[PET-OMat-S (machine-learned potential)] CaPdBi (Pnma): mean atomic volume = 24.8 Å³/atom